Simulation summary

Ti2Rh2SbAs in Pm, Ti vacancy, site 1b at 0.63 0.5 0.88, in the growth that favours it most; r2SCAN with HSE06 band edges (remark: further charges may be stable); defect formation energy at mid-gap: 1.25 eV
Zr(C₂O₄)(OH)₂(1 1 0) surface in #15, outermost layer O, subsurface CH, from the bulk band edges; HSE06; ionization energy: 7.14 eV
alpha-Al2O3 in R-3c, Ca on Al's site next to La on Al's site; HSE06 (remark: shallow levels aren't counted); highest thermodynamically stable charge state: 2 e; most negative thermodynamically stable charge state: -1 e
Gd-Mg compound GdMg₃ in #225, (1 1 1)-oriented surface, outermost layer half a layer of Mg, subsurface Mg and Gd; r²SCAN; work function: 3.81 eV
RbSm(CO3)2 in C2/c, (110) surface, ending in O over Rb, from the bulk band edges; HSE06 (remark: 4f levels left out); ionization energy: 7.65 eV
barium lanthanum tantalum oxide Ba₂LaTaO₆ in #14, (1 1 1)-oriented surface, outermost layer 2 O, subsurface 2 O and O; r²SCAN; ESS − EV (filled surface states): 0.17 eV; tensile surface stress τ averaged over in-plane directions: 0.3 N/m
cubic BaZrO3 in Pm-3m, (100) surface, ending in BaO over ZrO2, from the bulk band edges; HSE06; ionization energy: 4.63 eV
zinc blende BN in #216, interstitial antimony (Sbᵢ) diffusion, triply positive; HSE06 (remark: r2SCAN's barrier changed by -0.38 eV from the smaller supercell to the larger, so it may not be converged in the cell's size); barrier to long-range migration in three dimensions: 6.29 eV
InGaZnO4 in P2/m, vacancy of Ga next to interstitial H, an ordered alloy; r²SCAN (remark: the host may rearrange around v_Ga–H_i(+1); the host may rearrange around v_Ga–H_i(0)); metastable charge-state transition level (+1/0) referenced to the VBM: -0.15 eV
hexagonal CaAl₂O₄; r²SCAN; minimum Al–O interatomic distance: 1.75 Å; minimum Ca–O interatomic distance: 2.28 Å
Sr₇GeN₆(1 1 2) surface in #60, outermost layer 2 Sr (out of Sr₃N), subsurface SrN (out of Sr₃N) and Sr; r²SCAN; ESS − EV (filled surface states): 0.18 eV; depth of empty surface states below the conduction band minimum: 1.18 eV; tensile surface stress τ averaged over in-plane directions: 1.2 N/m
Cu₂HgSiSe₂S₂ in #42, point defect Al_Si, Δμ at the growth limit of lowest defect ΔHf; r2SCAN with HSE06 band edges; defect formation energy at mid-gap: 0.60 eV